Calculated properties

Q: What does G0W0 from r2SCAN give for Ba₅GeBr₄ in I4/m?
A: The quasiparticle band narrowing at the Fermi energy (G₀W₀ on top of r²SCAN) is 2 %, the occupied bandwidth from G₀W₀ on top of r²SCAN is 1.84 eV and the quasiparticle renormalization factor Z at E_F from G₀W₀ on top of r²SCAN is 0.65.

Q: What does r2SCAN+rVV10 give for Rb₂MgSnTe₄ in I4̄2m?
A: The K_0 is 20 GPa.

Q: What does r²SCAN give for the (12-32) surface of SrRh12B6 in R-3m?
A: The electron work function is 4.29 eV.

Task: estimate the r²SCAN result for a (310) slab of Hf₄AlP in P4/mcc.
Answer: surface formation energy 2.25 J/m²

Q: What does HSE06 give for KNdW₂O₈ in C2/m (remark: 4f levels left out)?
A: The calculated E_g^dir is 5.24 eV and the calculated E_g (with SOC) is 5.16 eV.

Q: What does the bands' velocities (r2SCAN, with PBEsol's spin-orbit correction) give for PtCu₇ in Fm3̄m?
A: The intraband plasma energy at the r2SCAN level is 5.84 eV.

Task: estimate the r²SCAN result for Pt₄SeS₃ in I4̄2m.
Answer: net magnetic moment μ 0.00 μ_B/atom

Q: What does r²SCAN give for Nb₆GaC₄ in Cmcm?
A: The bandwidth of hyperbolic dispersion is 0.00 eV, the C* (CIE L*C*h) is 3, the CIELAB lightness is 77, the a* (redness/greenness) is -1, the CIE b* is 3 and the minimum plasma frequency over polarization directions is 2.63 eV.